First-principles data

When the reaction Si(nBu)(OH)3 → C4H11O3Si* + H* (by C-H scission; Si(nBu)(OH)3 = butyltrihydroxysilane) on clean Ru(0001) (cell footprint 1.01 nm²) is calculated with r²SCAN+rVV10 (remark: this method missed its lab check on barriers; crowded by its periodic images), the energy barrier with respect to the adsorbed state is 0.46 eV and the saddle-point energy relative to the isolated reactants is -1.24 eV.

When the band of the symmetric N-C stretch of CH3 bonded to N (mixed with the rock of CH3 bonded to N; one mode per cell) at the reacting site after the step O-H* + Mo(NtBu)2(NMe2)2 → O-Mo(NtBu)2(NMe2)* + HNMe2 on alpha-cristobalite SiO2 (101) surface carrying 4.9 × 10¹⁴ single silanols/cm² (cell covering 1.6 square nanometres) is calculated with DFT-PBEsol (remark: not checked against measurements; the product may have lower forms), the infrared band strength per cell for out-of-plane polarisation is 27 km/mol.